Computed values

Crystal, Symmetry, Theory, Real part of the relative permittivity at 633 nm, ε″(633 nm)
tetragonal BiPd₁₂Hf₃, P4/mmm, DFT-r2SCAN, 18, 30
La2BeSb4, P-4m2, r²SCAN+rVV10, 5.1, 13
Ag4BiSb, F-43m, DFT-r2SCAN, -13, 24
tetragonal Pt₇LaSb₂P₂, I4/mmm, DFT-r2SCAN, -2.5, 22
rhombohedral Sn₃Y₈SbTe₄, R3̄m, r²SCAN+rVV10, 6.2, 12
LaZnAs2, P4/nmm, DFT-r2SCAN, 6.4, 5.7
KRuRhAs2, I-4m2, DFT-r2SCAN, 9.4, 13
orthorhombic Zn₂Cu₅Ni, Pbam, DFT-r2SCAN, -16, 16